Formula, Space group, Theory, Remark, ΔE relative to R3m [meV per atom]
SiC (carborundum), No. 194, revPBE, doubtful: it includes the strain energy of another functional's geometry, 799.7